krypton [P6<sub>3</sub>/mmc], uniaxial [1-100] strain of +1% by ωB97X -> computed smallest direct gap 12.91 eV [experiment: unstrained Kr (solid, Fm-3m): band gap = 11.62 eV (4.2 K, exciton absorption series limit)]
La<sub>6</sub>SnPb<sub>2</sub> [Amm2] by DFT (PBEsol) -> formation energy -0.54 eV/atom
Sr<sub>2</sub>ZrO<sub>2</sub>Se<sub>2</sub> [I4/mmm] by hybrid DFT (HSE06) -> formation energy -2.68 eV/atom
BaZrGeO5 [C2/c] by DFT (PBEsol) -> electron effective mass 0.53 m_e